First-principles data

the surface reaction CHICO_ads → CICO_ads + H_ads on single-crystal Ru(0001) was studied in r²SCAN+rVV10//rev-vdW-DF2 (remark: the same calculation in rev-vdW-DF2 missed its lab check; probably too high; only an estimate, as no saddle converged; further bonds break past the saddle; the top lies below the separated reactants or products), where its activation barrier from the adsorbed reactant equals 0.75 eV and its energy of the transition state relative to the gas-phase reactant equals -2.94 eV.
the reaction SiH2Cl* → SiHCl* + H* on Si-terminated TaSi2(10-12) was studied in optB88-vdW//rev-vdW-DF2 (remark: the same calculation in rev-vdW-DF2 missed its lab check; further bonds break past the saddle), where its activation barrier from the adsorbed reactant equals 0.06 eV.
Within optB88-vdW//rev-vdW-DF2, the reaction cyclo[C(CH2CH3)CH2CH2CHCH]* → EtCpH* + H* on Ni/Si-terminated NiSi(111) (EtCpH: 1-ethylcyclopentadiene) (remark: the same calculation in rev-vdW-DF2 missed its lab check) is found to have an activation barrier from the adsorbed reactant of 1.37 eV.
the reaction dmap* → CH3N(CH2)CH2CH(CH3)O* + H* on Ni(111) (dmap: 1-dimethylamino-2-propoxide) was studied in RPBE//rev-vdW-DF2, where its activation barrier from the adsorbed reactant equals 1.08 eV.
Within optB88-vdW//rev-vdW-DF2, the reaction RhCp(CO)2* → Rh(CO)2* + (Cp)* on Rh(111) precovered with 5.7 NH per nm² (1.57 nm² cell) (remark: the same calculation in rev-vdW-DF2 missed its lab check on clean surfaces' barriers; the barrier may be too high, as the path starts above the reactants' lowest state; DFT didn't follow the whole path) is found to have an activation barrier from the adsorbed reactant of 0.99 eV and an energy of the transition state relative to the gas-phase reactant of -1.50 eV.
WI2_ads → WI_ads + I_ads on silicon-terminated tetragonal WSi2(112) was studied in rev-vdW-DF2 (remark: this method missed its lab check), where its activation barrier from the adsorbed reactant equals 0.25 eV.
the reaction Al(N(CH3)2)2(CH3O)* → Al(N(CH3)2)2* + CH3O* on Al-terminated Al3Ta(110) was studied in optB88-vdW//rev-vdW-DF2 (remark: the same calculation in rev-vdW-DF2 missed its lab check), where its activation barrier from the adsorbed reactant equals 0.76 eV and its energy of the transition state relative to the gas-phase reactant equals -2.68 eV.
SiF2N(CH3)2* → SiFN(CH3)2* + F* on C49 TiSi2(021) (Si-terminated, a < c < b setting) was studied in rev-vdW-DF2 (remark: this method missed its lab check), where its activation barrier from the adsorbed reactant equals 0.53 eV.
Within optB88-vdW//rev-vdW-DF2, the reaction PhMe* → cyclo[C(CH2)CHCHCHCHCH]* + H* on Mo(110) (remark: the same calculation in rev-vdW-DF2 missed its lab check) is found to have an activation barrier from the adsorbed reactant of 0.28 eV and an energy of the transition state relative to the gas-phase reactant of -2.11 eV.
Within RPBE//rev-vdW-DF2, the reaction SiCl2SiCl3* → SiCl3* + SiCl2* on Si-terminated hexagonal MoSi2(10-11) is found to have an activation barrier from the adsorbed reactant of 0.51 eV.
Within optB88-vdW//rev-vdW-DF2, the surface reaction CH3CCH_ads → CH2CCH_ads + H_ads on single-crystal Cu(111) (remark: the same calculation in rev-vdW-DF2 missed its lab check) is found to have an activation barrier from the adsorbed reactant of 1.48 eV and an energy of the transition state relative to the gas-phase reactant of 0.22 eV.
Within RPBE//rev-vdW-DF2, the reaction B2* → 2 B* on Si-terminated MnP-type RhSi(011) (axes b < a < c) (remark: the saddle has no imaginary mode on a rigid slab) is found to have an activation barrier from the adsorbed reactant of 1.30 eV.
Within rev-vdW-DF2, SiC_ad → C_ad + Si_ad on the (111) surface of Ir (remark: this method missed its lab check) is found to have an activation barrier from the adsorbed reactant of 0.21 eV.
the reaction cyclo[C(C)CHCHCHCH]* → CHCHCHC(C)CH* on Ni-terminated δ-Ni2Si(100) (axes b < a < c) was studied in rev-vdW-DF2 (remark: this method missed its lab check), where its activation barrier from the adsorbed reactant equals 1.59 eV.
Within r²SCAN+rVV10//rev-vdW-DF2, CH3CCHC(CH2)O* dissociation to CH3CCHCCH2* + O* on the CoSi(100) surface exposing both Co and Si (remark: the same calculation in rev-vdW-DF2 missed its lab check; the slab's lower magnetic state isn't used) is found to have an activation barrier from the adsorbed reactant of 0.83 eV.
the reaction Al(C2H5)(MeCp)* → Al(MeCp)* + C2H5* on Al/Sc-terminated Al3Sc(111) was studied in RPBE//rev-vdW-DF2, where its activation barrier from the adsorbed reactant equals 0.56 eV.